First-principles data

The added Cu atom (originally bonded to 3 Cu) carrying 1 HCOO on Cu(111) with one atom added on the surface (periodic surface cell, 1.37 nm² in area) was studied in r²SCAN+rVV10, where its Bader charge on Cu equals 0.34 e, its Σq_Bader over the ligands equals -0.68 e, its Δz of the Cu atom (positive outward) equals -0.01 Å, its d_min(Cu–surface) equals 2.36 Å and its number of unbroken bonds between the Cu atom and the surface equals 3. A Cu-for-Ba substitution (CuBa) in rhombohedral BaTiO₃ was studied in DFT-r2SCAN, where its QTAIM charge of the Cu atom with the defect in the +1 charge state equals 1.27 e, its QTAIM charge of the Cu atom with the defect in the 0 charge state equals 1.12 e and its QTAIM charge of the Cu atom with the defect in the -1 charge state equals 0.80 e.